Computed values

Crystal & Symmetry & Case & Functional & Remark & Result \\
\hline
Cu native-oxide surrogate, Cu2O(100) with 5.6 bridging OH per square nanometer & - & reaction C6H11* + H2 → C6H12 + H* at a full inhibitor layer of 3-hexyne (bound by hexyne + H* → C6H11*; 2.8 per nm²), supercell area of 1.43 nm² & HSE06-D3(BJ)//r²SCAN+rVV10 & r2SCAN+rVV10 missed its lab check on layers' densities and losses; a spin crossing wasn't calculated & surface reaction barrier starting from the adsorbed state 2.52 eV; saddle-point energy relative to the isolated reactants 2.47 eV \\
gas-phase reaction [GaMe2(OMe)]2 → 2 GaMe2(OMe) & - & - & PBE0-D3(BJ) & not checked against measurements & dissociation enthalpy at 298 K 178.6 kJ/mol; ΔrS(298 K, 1 bar) 204 J/(mol K) \\
[Fe(C3H4N2)(H2O)5]³⁺(aq) ⇌ [Fe(C3H4N2)(OH)(H2O)4]²⁺(aq) + H⁺(aq) & - & ligand, in any protonation state: imidazole & LC-ωPBE-D3(BJ)/SMD//B3LYP-D4 with no outer waters and a literature proton hydration energy & the same calculation in ωB97M-V/SMD missed its lab check; the method's mean absolute error on like measurements is 4.1 log units & acid ionization constant (pK_a) at 25 °C -5.5 \\
amorphous SiO2 with 4.1 OH per nm² & - & reaction O-H* + (O)2AlMe* → (O)3Al* + CH4 (later ligand exchange; following O-H* + AlMe3 → O-AlMe2* + CH4 and then O-H* + O-AlMe2* → (O)2AlMe* + CH4; the grafted Al is bonded to two O and one OH of the surface), 1.45 nm² cell & transition-state theory on rev-vdW-DF2//r²SCAN+rVV10 & r2SCAN+rVV10 missed its lab check on barriers; one patch of a glass that a learned potential made & lg(k/s⁻¹) at 100 °C 0.5; lg(k/s⁻¹) at 200 °C 3.0; lg(k/s⁻¹) at 300 °C 4.6; lg(k/s⁻¹) at 400 °C 5.8 \\
anatase phase of TiO2 & - & epitaxial (112) film, +1% in-plane biaxial strain, C2/c symmetry & DFT (LDA) & not checked against measurements & total-energy difference (strained minus stress-free cell) 4.9 meV per formula unit; average in-plane normal stress (positive in tension) 2.3 GPa \\
beta-Si3N4 & P63/m & interstitial As, in the lowest form on its migration path & DFT-r2SCAN & not checked against measurements & V_rel (q = -1, EF = VBM) 6.2 Å³; Ω_rel for q = -1 with EF at the conduction-band minimum 3.9 Å³ \\
[Fe(C2H8N2)(OH)(H2O)3]2+ (solvent: water) & - & octahedral, sextet, ligand bound by 2 amine N; ligand, in any protonation state: ethylenediamine & ωB97M-V/SMD//B3LYP-D4 with no outer waters & - & intrinsic atomic orbital (IAO) charge of the Fe atom 1.86 e; intrinsic atomic orbital charge on the ethylenediamine ligand 0.38 e; IAO group charge averaged over the water ligands 0.11 e; net IAO charge on coordinated hydroxide -0.58 e; most positive H atomic charge (IAO) 0.446 e; Nα − Nβ on Fe 4.27 \\
perovskite cell of 8 BaTiO3 units with 7 of its titanium atoms replaced by tin & - & one quasi-random cell, stress-free, space group Pm-3m, pseudocubic axes a ≤ b ≤ c & PBEsol on r²SCAN+rVV10 geometries & not checked against measurements & average Born effective charge of Ti along the a axis 6.01 e; mean Born effective charge Z*bb of Ti 6.01 e; mean Z*cc(Ti) 6.01 e; average Born effective charge of O along the a axis -2.50 e; mean Born effective charge Z*bb of O -2.50 e; mean Z*cc(O) -2.50 e \\
B1 MgO & - & boron at the magnesium position neighboring nitrogen at the oxygen position, ground-state structure at each charge state q & DD-r²SCAN & not checked against measurements & lowest principal value of the elastic dipole tensor for q = -2, EF = E_VBM (positive = expansive) 10.9 eV; P2 (principal elastic dipole components ordered P1 ≤ P2 ≤ P3, positive = expansive), q = -2, EF = E_VBM 21.0 eV; P1 in the -2 charge state for EF = Ev (elastic dipole principal values ordered P1 ≥ P2 ≥ P3, positive for dilatation of the crystal) 21.0 eV \\
amorphous In-Ga-Zn oxide (In:Ga:Zn = 1:2:1) & - & O atom (bonded to 3 In and 1 Zn; 2.90 Å from the defect) at an O vacancy holding one H (charge +1; as H on metal; the missing O was bonded to 3 In and 1 Ga; nearest metals In at 1.9 Å, In at 2.5 Å, In at 2.6 Å, Ga at 2.7 Å and Zn at 3.0 Å) & HSE06 on r²SCAN geometries & such values missed their lab check; a learned potential made the glass; includes a lasting rearrangement of the glass & ¹⁷O C_Q 2.87 MHz \\
electron-impact dissociative attachment of GeI4 gas forming GeI3 and I⁻ & - & - & r²SCAN-D4//ωB97X-D3(BJ) & not checked against measurements & 0 K thermochemical limit for the reaction -0.84 eV \\
vacant N site with F introduced at the defect near the boundary between Si3N4 and (001)-oriented Si & - & at a depth of 0.1 Å in the Si from interface 1 & DFT-r2SCAN & one site in one model; one charge is only metastable; the same calculation in HSE06 missed its lab check & (+2/+1) charge transition level above the Si VBM -0.24 eV; (+1/0) charge transition level above the Si VBM -0.13 eV \\
C substituting for Si at the (114)[1-10] symmetric tilt grain boundary in C11b WSi2 & - & one solute atom per 0.82 nm² & DFT-PBEsol & not checked against measurements & lowest segregation energy, referenced to a substitutional site in bulk WSi2 (negative values favour segregation) -2.38 eV \\
gas-phase reaction Ge(NMe2)(OiPr)3 → Ge(NMe2)(OiPr)2 + OiPr & - & - & PBE0-D3(BJ) & not checked against measurements & bond dissociation enthalpy at 298 K 360.0 kJ/mol; ΔrS(298 K, 1 bar) 205 J/(mol K) \\
freestanding HfO2 membrane with (110) faces and 8 cation layers, derived from the polar oIII polymorph (Pca2_1) & - & polar c axis, 3 O replaced with F (2 F per O) on each face of a 36 Å² surface cell & LDA on r²SCAN+rVV10 geometries & not checked against measurements & parent-crystal ΔE vs. bulk monoclinic (P21/c) 48.6 meV per cation \\
gas-phase ligand exchange between Ti(CH3)Cl3 and AlH3 to form TiHCl3 and AlH2(CH3) & - & - & ωB97X-D3(BJ) & - & reaction entropy ΔSr (298 K, 1 bar) 25.5 J/(mol K); reaction zero-point energy change ΔE_ZPE 2.5 kJ/mol \\